First-principles data

clean (110) surface of molybdenum, band of the C-C stretch of CH bonded to two C and Mo (mixed with the bend of CH bonded to two C and two Mo; C-C stretch of CH bonded to two C and two Mo; the 2nd highest in wavenumber of 3 such; one mode per cell) at the reacting site after the step C5H5* → C5H4* + H* (earlier: Cp is adsorbed alone), A_cell = 1.1 nm²
functional: rev-vdW-DF2
remark: such values missed their lab check in r2SCAN+rVV10; the product may have lower forms
wave number (harmonic): 1272 cm⁻¹

the reaction Hf(MeCp)2* + H* → Hf(MeCp)* + MeCpH* on Hf/N-terminated HfN(100), MeCpH: 1-methylcyclopentadiene
functional: optB88-vdW//rev-vdW-DF2
remark: the same calculation in rev-vdW-DF2 missed its lab check; only an estimate, as no saddle converged
activation energy relative to the separately adsorbed reactants: 1.53 eV

gas-phase reaction of SnCl2 with CH3C(O)OH giving Sn(CH3C(O)O)Cl and HCl
functional: ωB97X-D3(BJ)
distance between the Sn and Cl atoms of the reacting bond in the first reactant: 2.35 Å
Sn-Cl Mayer BO (reacting bond, reactant 1): 1.01
Hirshfeld stockholder charge of the first reactant's tin atom: 0.49 e
internuclear distance of the reacting H–O bond in the second reactant: 0.97 Å
Mayer bond order of the second reactant's reacting hydrogen–oxygen bond: 0.95

hydroxylated β-Ga2O3(010) with 5.8 terminal and 5.8 bridging OH/nm², reaction O-GaEt2* + N2O → O-GaEt(OEt)* + N2 (oxidant's insertion; following O-H* + GaEt3 → O-GaEt2* + C2H6; the grafted Ga is bonded to one O and one OH of the surface), lateral cell area of 1.37 nm²
functional: r2SCAN+rVV10
d(Ga–O) at the TS (bond formed): 2.02 Å
d(C–O) at the TS (bond formed): 2.34 Å
transition-state interatomic distance of the Ga–C bond broken in the reaction: 2.23 Å
transition-state interatomic distance of the O–N bond broken in the reaction: 1.44 Å
lower bound on the imaginary frequency of the transition state: 716 cm⁻¹

solution-phase oxidation by HO2⁻ of the Si–Si linkage in SiF3–SiH2OH (a cluster mimicking silicon, with water as solvent), 3 extra explicit H2O, [etchant] = 1 M, multistep oxidation pathway
functional: ωB97M-V/SMD//B3LYP-D4
remark: this method missed its lab check
relative Gibbs energy of the pre-reactive complex (25 °C, separated reactants as zero): -22.6 kJ/mol
free energy of activation from the separated reactants to the first transition state at 25 °C (Si–O bond formation with 3 hydrogen transfers): -4.7 kJ/mol
G(adduct intermediate) − G(separated reactants) at 25 °C: -61.3 kJ/mol
TS2 free energy at 25 °C referenced to infinitely separated reactants (Si-O bond making, Si-Si and O-O bond breaking, 3 H transfers): -27.2 kJ/mol
ΔG(separated reactants → product complex) at 25 °C: -649.8 kJ/mol

amorphous Ga-Zn oxide (Ga:Zn = 1:1), O atom (bonded to 3 Zn; 3.20 Å from the defect) at an O vacancy holding one H (charge +1; as H on metal; the missing O was bonded to 1 Ga and 2 Zn; nearest metals Ga at 1.7 Å, Zn at 2.0 Å, Zn at 2.2 Å, Zn at 2.9 Å and Zn at 3.8 Å)
functional: r2SCAN
remark: such values missed their lab check; a learned potential made the glass
oxygen-17 quadrupolar coupling C_Q: 5.32 MHz
quadrupolar asymmetry: 0.51

TiC (Fm-3m), interstitial Na
functional: RPBE on r2SCAN geometries
remark: not checked against measurements; it pushes an atom of C off its site
solution energy of Na relative to bulk Na: 7.07 eV

GaN, defect pair of a substitutional P impurity at the N site and Be at an interstitial site, in the q = +2 charge state
functional: r2SCAN
remark: such values missed their lab check
initial-state chemical shift of the N 1s binding energy with respect to the defect-free host, averaged over 2 atoms located 2.1 Å from the center of the defect: 1.41 eV
initial-state chemical shift of the N 1s binding energy with respect to the defect-free host, averaged over 2 atoms located 2.8 Å from the center of the defect: 0.78 eV
initial-state N 1s core-level binding energy shift relative to the pristine crystal for an atom 2.9 Å from the defect center: 1.41 eV
initial-state N 1s core-level binding energy shift relative to the pristine crystal for an atom 4.2 Å from the defect center: 0.56 eV

alpha-quartz GeO2 (P3121), defect pair of a substitutional N impurity at the O site and a substitutional Y impurity at the Ge site, charge 0, spin 1, about C1 symmetry, nucleus: O with 2 Ge at 1.74 Å, 3.03 Å from the atom with the most spin
functional: r2SCAN on HSE06 geometries
¹⁷O quadrupole coupling constant: -7.37 MHz
net spin within the atom's Voronoi cell: 0.013 electrons

InGaZnO4 (P2/m), Rh on Ga's site, Ga and Zn ordered in rows, charge -1, spin 1/2, about Cs symmetry, nucleus: Ga with 5 O at 1.92 to 1.98 Å, 3.1 Å from the atom with the most spin
functional: HSE06
remark: the isotropic part lacks core polarization
Fermi contact term for ⁶⁹Ga: -13.0 MHz
⁶⁹Ga anisotropic hyperfine parameter b (A∥ = a + 2b): 0.41 MHz

zinc-blende CdS, Fe at an interstitial site
functional: r2SCAN
dNN(Fe–S) at q = +3: 2.32 Å
dNN(Fe–S) at q = +2: 2.39 Å
dNN(Fe–S) at q = +1: 2.25 Å

amorphous mixed oxide of indium, gallium and zinc in the atomic proportions 2:1:3, O atom (bonded to 2 In and 1 Zn; 1.62 Å from the defect) at interstitial H (charge -1; as a hydroxyl; nearest metals Zn at 2.2 Å, In at 2.4 Å, In at 2.6 Å, Zn at 2.7 Å and Zn at 2.8 Å)
functional: LAK on r2SCAN geometries
remark: such values missed their lab check; a learned potential made the glass; it may ionize in a larger cell; metals trap two of the electrons, and in HSE06 such forms are almost never as stable as charge +1
oxygen-17 quadrupolar coupling C_Q: 3.47 MHz

C-on-O substitutional defect near the amorphous Al2O3/amorphous InGa3Zn2O8 heterointerface, z = 1.0 Å into amorphous InGa3Zn2O8, with z = 0 at interface 1
functional: r2SCAN
remark: one site in one model; one charge is only metastable; the glass itself may hold the carrier; a nearby site is lower; a lower state of another sort isn't counted; includes a wider rearrangement of the stack; an unsure charge correction; the same calculation in HSE06 missed its lab check
(+6/+4) charge transition level above the VBM of amorphous InGa3Zn2O8: 2.40 eV

non-crystalline HfO2 layer over a non-crystalline InGaZn4O7 underlayer, added F atom (bonded to 1 Hf at 2.11 Å and 1 Zn at 2.17 Å with an angle of 129°; 0.5 Å into the amorphous InGaZn4O7 from the interface) at an O vacancy with added 2 F (charge 0; 1.3 Å into the amorphous InGaZn4O7 from the interface) in a stack
functional: PBEsol ΔSCF on HSE06 geometries
remark: atoms' shifts narrowly missed their lab check; one small model of the interface
F 1s peak position (binding energy, amorphous InGaZn4O7 VBM at zero, calibrated to one experimental peak): 683.47 eV

CH3O adsorbed on Ru(10-15) precovered with 1.2 dmbd per nm², 1.69 nm² cell, dmbd: 2,3-dimethylbutadiene
functional: rev-vdW-DF2
remark: this method missed its lab check on clean surfaces
E_form (ref. CH4(g), H2O(g), H2(g)): -0.06 eV

N-covered Al(100) at a coverage of 12.6 N atoms/nm², starting from the clean surface, A = 1.27 nm² per surface cell
functional: RPBE//r2SCAN+rVV10
remark: a rebuilt layer, which a real surface needn't reach; r2SCAN+rVV10 missed its lab check on level shifts
φ: 3.42 eV
ΔΦ relative to the unmodified surface: -0.82 eV

gas-phase reaction SnCl4 + PH3 → Sn(PH2)Cl3 + HCl
functional: ωB97X-D3(BJ)
entropy change of the reaction at 298 K and 1 bar: 18.0 J/(mol K)
ZPE contribution to the enthalpy of reaction: -2.2 kJ/mol

F-covered Rh(100) at a coverage of 0.9 F atoms/nm², starting from the clean surface, removal of one surface atom as Rh(g), A = 1.15 nm² per surface cell
functional: RPBE//r2SCAN+rVV10
remark: not checked against measurements; an upper bound
removal energy at the easiest site found, with any ligands taken from the surface: 5.38 eV

MFM capacitor at V = 0 (film: Pca21 Hf0.5Zr0.5O2 (111), both electrodes: Ru (0001)), 6 cation planes thick, ordered alloy, hcp Ru strained to fit the film, abrupt single-domain model, polarization counted from cubic fluorite, with Zn in place of all the outermost cations and 1 O removed for each outermost cation at its top interface, polarized toward the top interface
functional: PBEsol on r2SCAN+rVV10 geometries
remark: the same calculation in HSE06 missed its lab check
conduction-band offset from the electrode Fermi level (P away from the interface): 1.59 eV
Schottky barrier for electrons ΦBn (P toward the contact): 2.30 eV
hole barrier Φh at the interface with negative bound polarization charge: 2.42 eV
EF − EV at the interface that the polarisation points towards: 1.72 eV

amorphous In-Ga oxide (In:Ga = 1:1), In atom (neighbours O at 2.05, 2.06, 2.10, 2.27 and 2.30 Å; nearest metal Ga at 2.90 Å; 3.81 Å from the defect) at an O vacancy (charge +1; the missing O was bonded to 1 In and 2 Ga; nearest metals Ga at 1.6 Å, In at 2.1 Å, Ga at 2.8 Å, In at 3.4 Å and Ga at 3.5 Å)
functional: r2SCAN
remark: a learned potential made the glass
s contribution to the local spin moment in the PAW sphere: 0.004 electrons
α minus β p-electron population in the atom's PAW sphere: 0.002 electrons
spin-up minus spin-down d occupation in the atom's PAW sphere: 0.000 electrons

In-Zn-O in the amorphous phase (In:Zn at. ratio 1:3), O atom (bonded to 1 In and 4 Zn; 3.26 Å from the defect) at an O vacancy (charge 0; the missing O was bonded to 1 In and 3 Zn; nearest metals In at 1.7 Å, Zn at 1.8 Å, Zn at 2.1 Å, Zn at 2.5 Å and In at 3.3 Å)
functional: r2SCAN
remark: such values missed their lab check; a learned potential made the glass; it may ionize in a larger cell
oxygen-17 quadrupolar coupling C_Q: 2.93 MHz
quadrupolar asymmetry: 0.13

gaseous Ni(CO), name: carbonylnickel
functional: B2GP-PLYP-D3(BJ)//ωB97X-D3(BJ)
remark: this method's mean absolute error is over its lab check's limit
adiabatic electron affinity Eea: 0.69 eV

product complex of the gas-phase ligand exchange Rh(acac)(cod) + AlCl3 → Rh(cod)Cl + Al(acac)Cl2, singlet; acac: acetylacetonate, cod: 1,5-cyclooctadiene
functional: PW6B95-D3(BJ)//ωB97X-D3(BJ)
remark: not checked against measurements
enthalpy relative to the separated reactants at 298 K: -206.7 kJ/mol

C-type Sc2O3, substitutional Fe impurity at the Sc site, Wyckoff 8a site, 6-fold coordinated by O, mean neighbour distance 2.12 Å
functional: r2SCAN with HSE06 band edges
remark: less sure for a partly filled d or f shell; the host's gap may be too narrow; this method missed its lab check
charge-state transition level (0/-1) referenced to the VBM: 3.64 eV
charge-state transition level (0/-1) under the CBM: 2.05 eV